{"formula": "perovskite BaTiO3 with 1 Ba vacancy and 1 O vacancy in 8 formula units", "case": "lowest arrangement found, stress-free", "xc": "LDA", "remark": "not checked against measurements", "energy relative to 0.875 perovskite BaTiO3 + 0.125 rutile TiO2 [meV per formula unit]": 370.6}